Simulation summary

When 3C-SiC:Ti (F-43m, 1.56% of Si sites, [Ti] = 7.6×10²⁰ cm⁻³) (periodic array of neutral dopants, at the undoped r2SCAN lattice, site symmetry -43m) is calculated with r2SCAN (remark: not checked against measurements), the mean nearest-neighbor distance of Ti is 1.999 Å, the displacement of Ti from the lattice site is 0.00 Å and the mean nearest-neighbor distance of the replaced atom in the undoped host is 1.887 Å.